Compound & Symmetry & Functional & Result \\
\hline
Ba3CdRuO6 & R-3c & r2SCAN & effective density of valence states at 300 K 3.2e+20 per cm³; distance to the next valence band of its spin 0.00 eV; distance to the valence top of the other spin 0.56 eV \\
CdTcF6 & R-3 & r2SCAN & effective density of valence states at 300 K 7.1e+20 per cm³; distance to the next valence band of its spin 0.00 eV; distance to the valence top of the other spin 2.48 eV \\
Ca6Co5O15 & C2 & r2SCAN+U & effective density of valence states at 300 K 1.6e+21 per cm³; distance to the next valence band of its spin 0.00 eV; distance to the valence top of the other spin 0.02 eV \\
KCa2PuO6 & R3 & r2SCAN & effective density of valence states at 300 K 4.6e+20 per cm³; distance to the next valence band of its spin 0.12 eV; distance to the valence top of the other spin 0.02 eV \\
FrEuCl3 & P4/mbm & r2SCAN+rVV10 & effective density of valence states at 300 K 1.3e+21 per cm³; distance to the next valence band of its spin 0.00 eV \\
Mg2CoTa2O8 & C2/c & r2SCAN+U & effective density of valence states at 300 K 1.8e+20 per cm³; distance to the next valence band of its spin 0.11 eV; distance to the valence top of the other spin 0.34 eV \\
Ba2Cu3O4F2 & I4/mmm & r2SCAN & effective density of valence states at 300 K 8.8e+19 per cm³; distance to the next valence band of its spin 0.98 eV; distance to the valence top of the other spin 0.59 eV \\
CsUPo2 & P63/mmc & r2SCAN+rVV10 & effective density of valence states at 300 K 2.5e+20 per cm³; distance to the next valence band of its spin 0.00 eV; distance to the valence top of the other spin 1.29 eV \\
Cs2TlMoF6 & Fm-3m & r2SCAN+U & effective density of valence states at 300 K 3.5e+21 per cm³; distance to the next valence band of its spin 0.00 eV; distance to the valence top of the other spin 1.33 eV \\
InNb4Te8 & Imm2 & r2SCAN+rVV10 & effective density of valence states at 300 K 1.1e+20 per cm³; distance to the next valence band of its spin 0.21 eV; distance to the valence top of the other spin 0.12 eV \\
CaCrP4O12 & C2/c & r2SCAN+U & effective density of valence states at 300 K 3.7e+20 per cm³; distance to the next valence band of its spin 0.00 eV \\
CsMgPdCl6 & C2 & r2SCAN+rVV10 & effective density of valence states at 300 K 3.7e+20 per cm³; distance to the next valence band of its spin 1.01 eV; distance to the valence top of the other spin 0.98 eV \\
Rb2NaVOF5 & I4mm & r2SCAN+U & effective density of valence states at 300 K 1.2e+21 per cm³; distance to the next valence band of its spin 2.18 eV; distance to the valence top of the other spin 2.36 eV \\
SrNi2F6 & P-31m & r2SCAN+U & effective density of valence states at 300 K 1.2e+21 per cm³; distance to the next valence band of its spin 0.00 eV; distance to the valence top of the other spin 0.06 eV \\
NpO(SO4) & C2/c & r2SCAN & effective density of valence states at 300 K 2.5e+20 per cm³; distance to the next valence band of its spin 0.02 eV; distance to the valence top of the other spin 2.07 eV \\
Sr4IrO6 & R-3c & r2SCAN & effective density of valence states at 300 K 9.9e+19 per cm³; distance to the next valence band of its spin 0.00 eV; distance to the valence top of the other spin 0.22 eV \\